compound; space group; case; theory; result
SiGe; P63/mmc; -; LDA; volume 17.2 Å³/atom
InGaAlN3; P3m1; -; GGA-PBE; bulk modulus 201 GPa
La3YO6; P3m1; -; LAK; electron effective mass 1.22 m_e
cubic LaTiO3; Pm-3m; at 4 GPa; r²SCAN; density of states within about 0.2 eV of the Fermi level 0.349 states/eV per atom